Calculated properties

At the r²SCAN level, Sc6Zr2O [P-3m1, trigonal] shows a formation energy from the elements of -0.68 eV per atom.
At the r²SCAN level, Zr2Ge3 [Immm, orthorhombic] shows a mass density of 7.07 g/cm³, a formation energy with respect to competing phases of 67 meV per atom, a cohesive energy per atom of 5.26 eV per atom and a D(EF) of 0.16 per eV per atom.
At the r2SCAN+rVV10 level, ZrRhGe [Pnma, orthorhombic] shows a formation energy from the elements of -1.02 eV per atom.
According to HSE, a neutral O vacancy in Al5O6(BO3) [Cmc21] has a change in total cell magnetization due to one vacancy of 0.00 μ_B.
At the r²SCAN level, CuSbAs2 [I-42d, tetragonal] shows a computed band gap of 0.00 eV.
According to r²SCAN, TiFeNi6 [P4/mmm, tetragonal] has a lowest antisite pair formation energy of -0.05 eV.
At the r²SCAN level, the (131) surface of FeIr5 [Cmmm] shows a work function Φ of 5.34 eV.
According to r²SCAN, Mg2Ti3O8 [P63mc, hexagonal] has a mass density of 3.76 g/cm³, a formation energy with respect to competing phases of 48 meV per atom and a cohesive energy per atom of 6.31 eV per atom.